Calculated properties

Within GGA-PBE, trigonal Ce2HfO6 [P-3m1] is found to have a reciprocal of the direction-averaged inverse hole effective mass of 1.769 m0.
cubic perovskite barium zirconium oxide was studied in r²SCAN (remark: doubtful), where its reciprocal of the direction-averaged inverse hole effective mass equals 1.221 m0.
monoclinic Cd3Zn5S5Se3 [Cm] (+1.6% uniaxial strain along [010]) was studied in GGA-PBE, where its reciprocal of the direction-averaged inverse hole effective mass equals 0.345 m0, its E(ε) − E(0) equals 1.017 meV atom⁻¹ and its uniaxial stress (+ tensile, − compressive) equals 0.994 GPa.
4H-carborundum (+1% biaxial strain in the (0001) plane) was studied in GGA-PBE, where its reciprocal of the direction-averaged inverse hole effective mass equals 0.610 m0, its E(ε) − E(0) equals 3.665 meV atom⁻¹ and its average in-plane stress (tensile positive) equals 5.568 GPa. Experimentally, unstrained SiC (4H, P63mc) has a hole mass of 1 m_e (300 K).
tetragonal Cd2SSe [P-4m2] (-3.6% biaxial strain in the (001) plane) was studied in GGA-PBE, where its reciprocal of the direction-averaged inverse hole effective mass equals 0.196 m0, its E(ε) − E(0) equals 11.25 meV atom⁻¹ and its average in-plane stress (tensile positive) equals -1.793 GPa.
BaPbTi2O6 [Pmm2] was studied in GGA-PBE (remark: doubtful), where its reciprocal of the direction-averaged inverse hole effective mass equals 1.461 m0.
α-Zr2N2S (+1.2% biaxial strain in the (11-20) plane) was studied in GGA-PBEsol, where its reciprocal of the direction-averaged inverse hole effective mass equals 0.414 m0, its E(ε) − E(0) equals 3.246 meV atom⁻¹ and its average in-plane stress (tensile positive) equals 3.160 GPa.
Within GGA-PBEsol, monoclinic Ga3AlN4 [Pm] (at 10 GPa) (remark: doubtful) is found to have a reciprocal of the direction-averaged inverse hole effective mass of 0.610 m0.
Al3As2Sb [I-4m2] (+1.5% uniaxial strain along [001]) was studied in PBE+D3(BJ), where its reciprocal of the direction-averaged inverse hole effective mass equals 0.209 m0.
tetragonal Si2C3 [I-4m2] (+2.4% uniaxial strain along [001], other dimensions held) was studied in LAK, where its reciprocal of the direction-averaged inverse hole effective mass equals 0.524 m0, its E(ε) − E(0) equals 8.462 meV atom⁻¹ and its uniaxial stress (+ tensile, − compressive) equals 12.16 GPa.
tetragonal Y2ScInN4 [I-4m2] was studied in r²SCAN (remark: doubtful), where its reciprocal of the direction-averaged inverse hole effective mass equals 0.451 m0.
Cu4ICl3 [P-43m] (-3% biaxial strain in the (111) plane, other dimensions held) was studied in optB88-vdW, where its reciprocal of the direction-averaged inverse hole effective mass equals 0.691 m0, its E(ε) − E(0) equals 15.08 meV atom⁻¹ and its average in-plane stress (tensile positive) equals -3.409 GPa.
orthorhombic Li2FeO3 [Cmc2_1] (+2% biaxial strain in the (100) plane, other dimensions held) was studied in GGA-PBEsol (remark: doubtful), where its reciprocal of the direction-averaged inverse hole effective mass equals 3.725 m0.
Within r²SCAN+D3(BJ)-ATM, TaNbSe5 [P1] (remark: doubtful: the gap is so narrow that the bands may be inverted) is found to have a reciprocal of the direction-averaged inverse hole effective mass of 0.801 m0.
GaAlN2 [Pmn21] (-1.5% biaxial strain in the (100) plane) was studied in GLLB-SC, where its reciprocal of the direction-averaged inverse hole effective mass equals 0.695 m0.
tetragonal KYZr2O6 [P4/mmm] (on the lattice of KLaZr2O6) was studied in GGA-PBEsol (remark: doubtful), where its reciprocal of the direction-averaged inverse hole effective mass equals 1.317 m0.
Within GGA-PBE, rhombohedral LaYAl2O6 [R32] (-0.8% biaxial strain in the (0001) plane) (remark: doubtful) is found to have a reciprocal of the direction-averaged inverse hole effective mass of 1.671 m0.
trigonal InGaAl2P4 [P3m1] was studied in GGA-PBEsol, where its reciprocal of the direction-averaged inverse hole effective mass equals 0.334 m0.
Within r²SCAN+D3(BJ)-ATM, tetragonal Sc2TaNbO8 [I-4] (-3% biaxial strain in the (001) plane) (remark: doubtful) is found to have a reciprocal of the direction-averaged inverse hole effective mass of 1.638 m0.
trigonal InGaSeS [P3m1] (at 3 GPa) was studied in PBE+D3(BJ), where its reciprocal of the direction-averaged inverse hole effective mass equals 0.221 m0.
orthorhombic MgCd2S3 [Pmn2_1] was studied in GGA-PBEsol, where its reciprocal of the direction-averaged inverse hole effective mass equals 0.608 m0.
trigonal Mo4SSe7 [P3m1] (+0.8% biaxial strain in the (0001) plane) was studied in GFN1-xTB (tight binding) (remark: doubtful: it relaxed to a cell whose proportions differ from the given one's by over 8%), where its reciprocal of the direction-averaged inverse hole effective mass equals 1.388 m0, its E(ε) − E(0) equals 1.262 meV atom⁻¹ and its average in-plane stress (tensile positive) equals 1.233 GPa.
Within GGA-PBEsol, NaAlTe2 [I4/mcm] (remark: doubtful) is found to have a reciprocal of the direction-averaged inverse hole effective mass of 0.477 m0.
WMoO6 [P21/m] (+0.75% biaxial strain in the (001) plane) was studied in LDA, where its reciprocal of the direction-averaged inverse hole effective mass equals 1.680 m0.